First-principles data

Compound & Symmetry & System & Functional & Remark & Result \\
\hline
monoclinic Au$_{2}$HgGeS$_{2}$Se$_{2}$ & C2 & - & r2SCAN+rVV10 & - & hole effective mass (harmonic mean over directions) 0.706 m_e \\
trigonal SrRhO$_{6}$I & P312 & - & MACE-MPA-0+D3(BJ) (machine-learned potential) & - & volume per atom 14.4 Å³/atom \\
rhombohedral ordered Sn$_{0.8}$Ge$_{0.2}$Te & R$\bar{3}$m & - & r2SCAN & without LO-TO splitting & ω$_{max}$(Γ) 142 cm⁻¹ \\
trigonal MgYAlPb$_{2}$ & P3m1 & - & r2SCAN & - & lowest Γ-point phonon frequency excluding acoustic modes (imaginary reported as negative) 58.98 cm⁻¹ \\
tetragonal Hf$_{4}$RhIn & P4/mmm & - & HSE06 & - & formation energy per atom -0.48 eV/atom \\
rhombohedral HfCoNiSi$_{3}$ & R3m & +1% equibiaxial strain in (0001) & PET-OMAD-S (machine-learned potential) & - & elastic strain energy 2.072 meV/atom; half-trace of the in-plane stress tensor (compression negative) 2.282 GPa \\
CdIn2SiAsP3 & Cm & - & PBEsol & - & compression modulus 70 GPa \\
tetragonal Ni$_{2}$In$_{2}$SnSb & P$\bar{4}$m2 & - & r2SCAN & - & DOS near E$_{F}$ (about ±0.2 eV) 0.410 states/eV per atom; ħω_p (directional average) 4.860 eV; in-plane Drude plasma frequency 5.192 eV; c-axis Drude plasma frequency 4.116 eV; mean ρ$_{0}$ × λ over crystal directions 14.87 10⁻¹⁶ Ω m²; ρλ perpendicular to the c-axis 13.40 10⁻¹⁶ Ω m² \\
CaBeZn2O4 & I-42m & - & PBE0 & without LO-TO splitting & ω$_{max}$(Γ) 685 cm⁻¹ \\
tetragonal Zr$_{4}$NiSn & I422 & lattice fixed to that of Zr$_{4}$NiGe & WC & - & DOS near E$_{F}$ (about ±0.2 eV) 1.124 states/eV per atom \\
MgSc2O4 & R3m & - & r2SCAN & - & formation energy per atom -3.55 eV/atom \\
TiCoGe & P-62m & -3.6% uniaxial strain along [11-20] & PBEsol+DMFT & - & theoretical energy gap 0.00 eV \\
rhombohedral PbCdSeTe & R3m & - & PET-OMAD-S (machine-learned potential) & without LO-TO splitting & ω$_{max}$(Γ) 136 cm⁻¹ \\
orthorhombic ordered CsSnCl$_{2.5}$I$_{0.5}$ & Amm2 & -1% equibiaxial strain in (001) & MACE-MPA-0 (machine-learned potential) & without LO-TO splitting & ω$_{max}$(Γ) 248 cm⁻¹ \\
Li6YLuP4 & C2/m & - & WC & doubtful: it includes the strain energy of another functional's geometry & formation energy per atom -1.02 eV/atom \\
monoclinic ordered Ba$_{0.25}$Sr$_{0.75}$GaIn & Pm & - & r2SCAN & without LO-TO splitting & ω$_{max}$(Γ) 170 cm⁻¹ \\